DFT results

clean Au(111), surface Au atom (bonded to 9 Au, and to Ti of the adsorbate; level with the adsorbate-free surface's top heavy atom; one of 3 alike) beside the adsorbed product of the step TiCl4 → TiCl3* + Cl*, adsorption density 0.86 nm⁻²; r²SCAN ΔSCF on r²SCAN+rVV10 geometries (remark: its lab check passed, but had no case like this; the real surface's full reconstruction is left out; the product may have lower forms); binding energy of the Au 4f7/2 photoemission line (zero at the Fermi level, calibrated using one measured line) 83.78 eV; Au 4f7/2 CLS relative to the substrate component -0.16 eV; Au 4f7/2 XPS shift due to initial-state effects, measured from the substrate's own peak -0.10 eV; final-state relaxation term in BE(Au 4f7/2) − BE(substrate Au 4f7/2) -0.06 eV